{"compound": "CaLaY2Te4", "space_group": "P4/mmm", "method": "r²SCAN+rVV10", "volume [Å³/atom]": 30.8}
{"compound": "FeSbO3", "space_group": "Cm", "method": "r²SCAN+U", "volume [Å³/atom]": 13.7}